DFT results

I41/amd Mo2N(001) on P42/mmc PtS(101) by r2SCAN+rVV10 => minimum interfacial distance 2.37 angstrom, interface dipole (ID) -1.81 eV
amorphous Ta$_{0.6}$Ti$_{0.4}$O$_{2.3}$/GaAs stack by dielectric-dependent PBE0 (remark: a learned potential made the glass; this method failed its lab check) => calculated band-gap energy of the gate insulator 5.302 eV
Al$_{0.9375}$Ga$_{0.0625}$P$_{0.9375}$Sb$_{0.0625}$/GaP heterojunction grown on GaP(001) by HSE06 with spin–orbit coupling => conduction band lineup (GaP measured from Al$_{0.9375}$Ga$_{0.0625}$P$_{0.9375}$Sb$_{0.0625}$) 0.600 eV, valence band lineup (Al$_{0.9375}$Ga$_{0.0625}$P$_{0.9375}$Sb$_{0.0625}$ measured from GaP) -0.145 eV, calculated band gap E$_g$ of Al$_{0.9375}$Ga$_{0.0625}$P$_{0.9375}$Sb$_{0.0625}$ 1.763 eV, calculated band gap E$_g$ of GaP 2.218 eV
amorphous Ga$_{0.6}$Ge$_{0.4}$O$_{1.7}$/GaN stack by DFT-r2SCAN (remark: a learned potential made the glass) => dielectric film density 4.129 g/cm³, high-frequency dielectric constant of the insulator 2.876
NiAl(110) coating on ZrO2-terminated cubic perovskite-type BaZrO$_3$(001) by r2SCAN+rVV10 (remark: this method failed a lab check: a work of adhesion's change between two substrates) => reversible work per unit area to separate the interface into two free surfaces 1.30 J/m2, W$_{ad}$ (capped at 2γ_metal) 1.30 J/m2, angle of contact 110 °
cubic Yb(110)/cubic GaN(110) stack by r2SCAN+rVV10 (remark: this method failed a lab check: work of separation) => work per unit area to separate the interface into two free surfaces 2.47 J/m2
cubic Lu$_2$O$_3$(110) covered by cubic InP(110) by r2SCAN+rVV10 with HSE06 band edges => valence band lineup (InP measured from Lu$_2$O$_3$) 1.86 eV, conduction band lineup (InP measured from Lu$_2$O$_3$) -2.48 eV
CoSi$_2$ on a Si(001) substrate, with segregated Mo by DFT-r2SCAN => interfacial energy 1.07 J/m2
PtSn$_2$ on a 3C-SiC(001) substrate by DFT-r2SCAN => interfacial energy 1.28 J/m2
hexagonal CdS(10-10) covered by orthorhombic SnS(100) by r2SCAN+rVV10 with dielectric-dependent hybrid r2SCAN band edges (remark: this method missed its lab check) => valence band lineup (SnS measured from CdS) 1.41 eV, conduction band lineup (SnS measured from CdS) -0.02 eV [lab value: the interface of SnS with CdS: valence band offset 1.34 eV (SnS's edge is the higher, film, electrodeposited SnS on chemical bath CdS, XPS), conduction band offset 0.49 eV (SnS's edge is the higher, film, chemical bath SnS; from valence offset and gaps, XPS)]
F-43m InAs(110) on F-43m CdS(110) by r2SCAN+rVV10 => reversible work per unit area to separate the interface into two free surfaces 1.24 J/m2, minimum distance across the interface 2.55 angstrom, interfacial dipole step Δ$_{dip}$ -0.28 eV
Dy on InGaP2(110) by DFT-r2SCAN => interfacial energy -4.56 J/m2